Calculations on cubic CuBr(110) deposited on cubic AlAs(110) with hybrid DFT (HSE06) (remark: not checked against measurements) yield a VBM of CuBr relative to AlAs of -0.31 eV and a CBM of CuBr relative to AlAs of -0.11 eV.

With r2SCAN+rVV10 with dielectric-dependent hybrid r2SCAN band edges, we obtain for F-43m AlAs(110) on P-4m2 AlGaAs2(112) [zincblende (110)], fit 2 (remark: not checked against measurements) a VBM of AlAs relative to AlGaAs2 of -0.36 eV and a CBM of AlAs relative to AlGaAs2 of 0.02 eV.

With r2SCAN+rVV10 with HSE06 band edges, we obtain for tetragonal CuBSe2(101) deposited on tetragonal Sr2TiO4(001) a VBM of CuBSe2 relative to Sr2TiO4 of 1.76 eV and a CBM of CuBSe2 relative to Sr2TiO4 of 0.57 eV.

With r2SCAN+rVV10 with HSE06 band edges, we obtain for Fm-3m CsF(100) on Ia-3 Y2O3(110) a VBM of CsF relative to Y2O3 of -2.13 eV and a CBM of CsF relative to Y2O3 of -0.46 eV.

Calculations on anti-Ruddlesden-Popper Ca4P2O(001) deposited on hexagonal BN(0001) with r2SCAN+rVV10 with HSE06 band edges yield a VBM of Ca4P2O relative to BN of 3.20 eV and a CBM of Ca4P2O relative to BN of -0.28 eV.

With r2SCAN+rVV10 with dielectric-dependent hybrid r2SCAN band edges, we obtain for tetragonal AgGaS2(103) deposited on tetragonal AgAlSe2(103) (remark: not checked against measurements) a VBM of AgGaS2 relative to AgAlSe2 of -0.09 eV and a CBM of AgGaS2 relative to AgAlSe2 of -0.22 eV.

With r2SCAN+rVV10 with HSE06 band edges, we obtain for cubic BaS(100) deposited on orthorhombic YF3(010) a VBM of BaS relative to YF3 of 5.00 eV and a CBM of BaS relative to YF3 of -2.24 eV.

With r2SCAN+rVV10, we obtain for cubic GaP(110) deposited on cubic CuBr(110) (remark: not checked against measurements) a VBM of GaP relative to CuBr of -0.67 eV and a CBM of GaP relative to CuBr of 0.24 eV.